Calculated properties

Calculations on thermal ALD of MoSi2 on Mo/Si-terminated tetragonal MoSi2(110) from Mo(C6H6)2, then Si3H8 (doses: 10 Pa for 2 s then 100 Pa for 10 s, with 5 s purges) with a mean-field microkinetic model on rev-vdW-DF2 (worse than guessing on published processes) (remark: this model missed its lab check; the model has no sink for the precursor's carbon, so any that stays limits growth; no growth of MoSi2, with solid C favoured; that may be false, as this functional puts deposition too far uphill) yield a net growth per cycle (GPC) of Mo at 300 °C of 0.00 atoms/nm², a net growth per cycle (GPC) of Si at 300 °C of 0.00 atoms/nm², a net growth per cycle (GPC) of Mo at 400 °C of 0.00 atoms/nm² and a net growth per cycle (GPC) of Si at 400 °C of 0.00 atoms/nm².
Calculations on gaseous SnCl2I2 (name: dichlorodiiodotin) with binary-encounter-Bethe (BEB) theory on G0W0 levels//ωB97X-D3(BJ) (remark: not checked against measurements) yield a total ionization cross section at an incident electron energy of 12 eV of 1.06 Å², a total ionization cross section at an incident electron energy of 15 eV of 4.69 Å², a total ionization cross section at an incident electron energy of 20 eV of 10.2 Å², a total ionization cross section at an incident electron energy of 30 eV of 16.6 Å², a total ionization cross section at an incident electron energy of 50 eV of 20.6 Å² and a total ionization cross section at an incident electron energy of 70 eV of 20.6 Å².
Calculations on the complex formed by Mg incorporated on the Hf sublattice and C incorporated on the O sublattice in ferroelectric orthorhombic hafnium oxide (charge +4, at a 4-fold site of O, C1 symmetry, local vibrational mode: the highest of 4, mainly a stretch of O-C) with HSE06 at r²SCAN's lattice (remark: its lab check passed, but had no case like this) yield a harmonic wavenumber ν̃ of 1538 cm^-1.
Calculations on the complex formed by Mg incorporated on the Si sublattice and Ga incorporated on the Si sublattice in 4H-silicon carbide (4H polytype, charge 0, spin 3/2, on the hexagonal site of Si and the quasi-cubic site of Si, about Cs symmetry, nucleus: Ga with 4 C at 1.99 Å, part of the defect, 1.99 Å from the atom with the most spin) with r²SCAN on HSE06 geometries (remark: the isotropic part lacks core polarization; in a test radical the isotropic part was over 25% off the all-electron value) yield a gallium-69 contact hyperfine constant of -34.9 MHz and a ⁶⁹Ga anisotropic hyperfine parameter b (A∥ = a + 2b) of 2.79 MHz.
With ωB97M-V//r²SCAN+rVV10, we obtain for the etch step CF3I(g) → CF2 (on 1 Ga) + F (on 1 Ga) + I (on 1 P) (CF3I breaking its C-I bond) on bare GaP(110) (1.25 nm² cell) (remark: not checked against measurements) an energy barrier from the adsorbed state of 1.59 eV, a transition-state energy relative to the separated reactants of 1.02 eV, a transition-state energy relative to the final state, E_TS − E_FS of 1.43 eV and an overall energy barrier (largest energy rise from any state to any later state) of 1.59 eV.
Calculations on an O atom (bonded to 2 Si at 1.62 to 1.67 Å with an angle of 119°; 3.1 Å from the defect's centre; 0.4 Å into the amorphous SiO2 from the interface) at a Ge dangling bond (backed by two Si and one Ge) (charge 0; spin moment 1 μB; 1.4 Å into the Si0.25Ge0.75 from the interface) in a stack of SiO2 on strain-free, (001)-oriented Si0.25Ge0.75 with HSE06 ΔSCF (remark: atoms' shifts narrowly missed their lab check; one small model of the interface; the alloy is an ordered stand-in; the mean of any spin-split line) yield an O 1s binding energy shift relative to the average inside the defect-free amorphous SiO2 of -1.37 eV.
With r²SCAN+rVV10, we obtain for clean monoclinic ZrO2(001) substrate after CF2 adsorption (adsorbed as the whole molecule, 0.93 per square nanometre) (remark: not checked against measurements; the surface is metastable, as it has a lower form; at best metastable, as a reacted form is lower in r2SCAN+rVV10; a bond of the surface opens) an adsorption energy E_ads (negative = exothermic) of -1.05 eV.
With r2SCAN, we obtain for Cl at a vacancy trap on the Al sublattice of Ti2AlC (No. 194) (Cl coordination: 6 Ti + 6 Al) a Bader charge on Cl of -0.92 e and a V_Bader(Cl) of 22.6 Å³.
With vdW-DF2, we obtain for BH3/c-TaN(100), clean surface, distorted (adsorbed as the whole molecule, 0.65 per square nanometre) (remark: the same calculation in r2SCAN+rVV10 missed its lab check; the clean slab has a lower form in this method; the thin slab distorts; counts from the monomer, though the vapour can be largely dimers; the surface is metastable, as it has a lower form) an adsorption energy E_ads (negative = exothermic) of -1.94 eV.
With r²SCAN+rVV10, we obtain for the reaction Ga(C2H5)3(g) → Ga(C2H5)2* + C2H5* (dissociative adsorption) at two atoms of one trimer (bare As and bare As) on clean GaAs(111)B(2×2) slab (A = 1.66 nm² per surface cell) (remark: this method missed its lab check on barriers; other bonds change too) a reverse barrier height E_b,rev of 0.77 eV.
With PBEsol, we obtain for interstitial Ar in Cu2O (Pn-3m) (in the lowest form on its migration path) (remark: depends on the cell's size; not checked against measurements) a V_rel (q = 0) of 18.7 Å³.
With r²SCAN+rVV10, we obtain for the reaction O-H* + O-Zr(OH)3* → (O)2Zr(OH)2* + H2O (condensation; following O-H* + ZrCl4 → O-ZrCl3* + HCl and then O-ZrCl3* + H2O → O-ZrCl2(OH)* + HCl and then O-ZrCl2(OH)* + H2O → O-ZrCl(OH)2* + HCl and then O-ZrCl(OH)2* + H2O → O-Zr(OH)3* + HCl; the grafted Zr is bonded to one O and two OH of the surface) on α-Al2O3(0001) hydroxylated to 15.3 bridging OH/nm² (in-plane supercell area of 1.37 nm²) (remark: charges from the smooth valence density) a QTAIM charge on the reacting H atom at the transition state of 0.63 e and a QTAIM charge on the reacting Zr atom at the transition state of 2.67 e.
With RPBE on r²SCAN geometries, we obtain for the F recoil in aluminum fluoride (176-atom α-AlF3 supercell at 0 K, 2-fold Al-coordinated recoil atom, kicked ≈3° from a bond, back away from the neighbour, 29° to the nearest bond, 57° off the c axis, b = 0.8 Å for the F atom 5.0 Å ahead, one trajectory, T_recoil = 39.1 eV) (remark: not checked against measurements) an excess potential energy ΔE_pot over the pristine lattice at the trajectory's highest-energy snapshot of 27.28 eV.
With r²SCAN ΔSCF on r²SCAN+rVV10 geometries, we obtain for a surface Mo atom (bonded to 10 Mo, and to Si of the adsorbate; level with the adsorbate-free surface's top heavy atom; one of 2 alike) beside reacted SiH3Cl (split into SiH2 (on Mo), H (on Mo) and Cl (on Mo)) on pristine molybdenum (110) substrate (adsorbed at a surface density of 0.89 × 10¹⁴ per cm²) (remark: its lab check passed, but had no case like this; other products may be lower) a Mo 3d5/2 binding energy (referenced to the Fermi level, calibrated to one measured line) of 227.64 eV, a Mo 3d5/2 binding energy shift relative to the substrate peak of -0.25 eV, an initial-state contribution to the substrate-referenced molybdenum 3d5/2 binding-energy shift of -0.21 eV and a Mo 3d5/2 final-state shift vs. the substrate line of -0.04 eV.
Calculations on Se incorporated on the Si sublattice in zincblende Si0.5Ge0.5 (No. 216) (an ordered alloy, charge +1, spin 1/2, about Td symmetry, nucleus: Se with 4 Ge at 2.59 to 2.60 Å, part of the defect, 2.59 Å from the atom with the most spin) with r²SCAN on HSE06 geometries yield an atomic spin population (Voronoi partitioning) of 0.025 electrons.
With HSE06-D3(BJ)//r²SCAN+rVV10, we obtain for the reaction F* + H* → HF(g) (recombinative desorption) at facing atoms of two dimer rows (Ge-F and Sn-H) on Ge(001) 2×1 surface without co-adsorbates (A = 2.56 nm² per surface cell) (remark: not checked against measurements) a ΔE_rxn (separated products) of 0.70 eV, a reaction energy ΔE before by-product desorption, products adsorbed of 0.44 eV and an E_des (product) of 0.26 eV.
Calculations on the complex formed by the H interstitial and N incorporated on the O sublattice in B4 zinc oxide (spin-polarized, total moment 1 μB at charge state +3 and 0 μB at charge state +2) with HSE06 (remark: one charge is never the lowest (negative U); the pair isn't bound at some charges; such barriers missed their lab check, and real ones can be far lower) yield a ΔE_b for electron capture, q = +3 (classical, from potential energy curves along the configuration coordinate) of 0.16 eV, a Marcus barrier for electron capture in charge state +3 of 0.21 eV, a classical hole trapping barrier from configuration-coordinate potential energy curves, defect charge +2 before capture of 0.18 eV and a hole capture barrier from Marcus theory (initial charge state +2) of 0.17 eV.
With transition-state theory on HSE06//r²SCAN+rVV10 with r²SCAN+rVV10's prefactor, we obtain for a single Sn adatom on bare AlN(10-10) (remark: the same calculation in r2SCAN+rVV10 missed its lab check on barriers; assumes that the spin changes freely along the path) a rate constant k_hop(25 °C) per path, second easiest direction of 1.2e-11 s⁻¹, a rate constant k_hop(100 °C) per path, second easiest direction of 7.4e-07 s⁻¹, a rate constant k_hop(250 °C) per path, second easiest direction of 0.21 s⁻¹ and a rate constant k_hop(400 °C) per path, second easiest direction of 220 s⁻¹.
Calculations on Cu substituting for Si at the coincidence interface of tetragonal MoSi2(110) with O-terminated α-quartz SiO2(0001) (one solute atom per 1.59 nm², matched at 9:7 surface cells, rotated by 19°, SiO2 strained by 4.4% and 4%) with r2SCAN (remark: not checked against measurements; an idealized interface, with no sites tried inside the SiO2; the partner has distorted; the fracture surfaces are metastable; the conductor would break within itself first; the bare oxygen-rich face may have a lower form) yield an energy to move a solute from a substitutional site in bulk MoSi2 to the MoSi2 fracture surface (negative if bound) of -1.72 eV.
Calculations on the gas-phase dissociative ionization e⁻ + Mg(OH)(acac) → Mg(acac)⁺ + OH + 2 e⁻ (acac: acetylacetonato) with ωB97M-V//ωB97X-D3(BJ) (remark: not checked against measurements) yield a 0 K thermochemical limit for the reaction of 10.79 eV.
With rev-vdW-DF2, we obtain for CO on the (100) surface of rhodium (remark: this method missed its lab check on binding energies) a Gibbs free energy change on adsorption (harmonic) at 200 °C and 10 Pa of -0.97 eV, a Gibbs free energy change on adsorption (harmonic) at 300 °C and 10 Pa of -0.74 eV and a Gibbs free energy change on adsorption (harmonic) at 400 °C and 10 Pa of -0.51 eV.
Calculations on the complex formed by the F interstitial and Ca incorporated on the Ga sublattice in wurtzite gallium nitride (No. 186) (ground-state structure at each charge state q) with HSE06 (remark: not checked against measurements) yield a lowest principal elastic dipole moment at charge -1 and E_F = E_v (positive sign: defect expands the lattice) of 20.0 eV, an intermediate principal value of the elastic dipole tensor (positive = expansive) for charge state -1, Fermi level at the VBM of 22.8 eV and a largest elastic dipole eigenvalue at charge -1, Fermi energy at the valence-band maximum (positive if the lattice expands) of 24.1 eV.
With HSE06 on r²SCAN geometries, we obtain for an In atom (bonded to 6 O at 2.04 to 2.39 Å) in amorphous oxide of In and Ga in the atomic ratio 1:1 (pristine structure from quench run 7) (remark: such values missed their lab check, which had only other elements; a learned potential made the glass) a ¹¹⁵In quadrupolar coupling constant C_Q of 272 MHz.
With ωB97M-V/SMD//B3LYP-D4, we obtain for Sn-O scission by HCl(aq) in Sn(CH3)(OH)2-OSn(OH)2CH3 (Sn-oxo resist cluster model) (explicit solvation by 3 extra waters, 1 molar etchant in preassociated form, bond from metal to entering group formed first) (remark: this method missed its lab check; includes the metal's uptake of water; the metal may hold too few waters; forms with a further bridge, which can be much lower, were left out) a reactant complex (RC) electronic energy relative to infinitely separated reactants of -111.9 kJ mol⁻¹ and a ΔE‡_el (separated reactants → TS1, Sn-Cl bond formation) of -106.0 kJ mol⁻¹.
With G0W0 from r²SCAN + r²SCAN relaxation energies, we obtain for Rh incorporated on the B sublattice in zincblende boron phosphide (remark: less sure for a partly filled d or f shell; not converged with the cell's size; not checked against measurements) an ε(2+/+) − E_v of 0.24 eV and an ε(+/0) − E_v of 1.02 eV.
With G0W0@ωB97X-D3(BJ)//ωB97X-D3(BJ), we obtain for gaseous W(O)H (name: hydridooxotungsten) (remark: not checked against measurements) a binding energy of occupied level 7 counted down from the HOMO, degenerate levels counted once of 13.4 eV, a binding energy of occupied level 8 counted down from the HOMO, degenerate levels counted once of 13.7 eV and a binding energy of occupied level 9 counted down from the HOMO, degenerate levels counted once of 28.3 eV.
Calculations on the band of the Si-O stretch of O bonded to Si and Y (the higher in wavenumber of 2 such; one mode per cell) at the reacting site before the step Y-O-H* + HfCl4 → Y-O-HfCl3* + HCl (earlier: YCp3 binds at O-H and loses Cp as CpH, then H2O replaces the grafted group's Cp with OH, releasing CpH (twice)) on α-cristobalite SiO2(101) surface with 4.9 single silanol groups per nm² (in-plane cell area of 1.6 nm²) with r²SCAN+rVV10 (remark: not checked against measurements; one OH had gained or lost an atom beforehand, which the equation doesn't show; noisy force constants) yield a per-cell infrared absorption intensity for light polarized normal to the surface of 380 km/mol.
Calculations on the reaction Ti(NMe2)3* → Ti(NMe2)2* + NMe2* (further dissociation; following Ti(NMe2)4 → Ti(NMe2)3* + NMe2*; the grafted Ti is bonded to three O of the surface) on clean anatase TiO2 (101) surface (in-plane supercell area of 1.16 nm²) with RPBE//r²SCAN+rVV10 (remark: not checked against measurements) yield an activation energy E_a of 1.52 eV and an energy barrier in the reverse direction of 0.23 eV.
With transition-state theory with Eckart tunneling on ωB97M-V//ωB97X-D3(BJ), we obtain for the gas-phase oxidative addition IrCl3 + SiH2Cl2 → IrH(SiHCl2)Cl3 (remark: this method missed its lab check on rates; overstated, as the saddle lies below the reactants; may be far slower at low pressure; another path may be far faster; strong spin-orbit coupling is left out) a log10 of the reaction efficiency k/k_coll at 100 °C in the high-pressure limit of -0.5, a log10 of the reaction efficiency k/k_coll at 200 °C in the high-pressure limit of -1.5, a log10 of the reaction efficiency k/k_coll at 300 °C in the high-pressure limit of -2.2 and a log10 of the reaction efficiency k/k_coll at 400 °C in the high-pressure limit of -2.7.
Calculations on SrTiO3 (perovskite, 8 f.u. cell, 1 Ca in place of Sr, 1 Zr in place of Ti) (single stress-free SQS cell, P1, axes a_pc ≤ b_pc ≤ c_pc) with PBEsol on r²SCAN+rVV10 geometries (remark: not checked against measurements) yield an a-axis Born effective charge averaged over the O atoms of -3.06 e, a bb component of the Born effective charge tensor averaged over O sites of -3.09 e and an avg. O Born effective charge (BEC, cc component) of -3.01 e.
Calculations on Rh incorporated on the Ti sublattice in tetragonal lead titanate with DD-RSH-CAM yield a minimum Rh–O interatomic distance in charge state +3 of 1.71 Å, a rhodium displacement from the lattice site in the +3 charge state of 0.47 Å, a minimum Rh–O interatomic distance in charge state +1 of 1.71 Å, a rhodium displacement from the lattice site in the +1 charge state of 0.38 Å, a minimum Rh–O interatomic distance in charge state 0 of 1.84 Å and a rhodium displacement from the lattice site in the 0 charge state of 0.39 Å.
With r²SCAN with half a core hole, we obtain for an O atom (neighbours Ga at 1.84 Å (which has 4 O), Ga at 1.88 Å (4 O), Zn at 2.06 Å (4 O), Zn at 2.44 Å (4 O)) in a-In–Ga–Zn–O with cation ratio In:Ga:Zn = 1:1:2 (quenched structure 5, no defects, broadening of 1 eV, energy axis shifted so the ZnO peak matches experiment) (remark: such values missed their lab check; a learned potential made the glass) a leading-edge position of the O K-edge XAS at σ_abs = 0.25 Mb of 533.12 eV, a centroid energy of the O K-edge absorption spectrum between 528 and 548 eV of 538.90 eV, a 1st peak energy in O K-XANES (of 3 peaks) of 535.4 eV, an O K-edge absorption peak energy (2nd of 3 peaks) of 537.1 eV and an oxygen K-edge NEXAFS peak position (3rd peak out of 3) of 546.1 eV.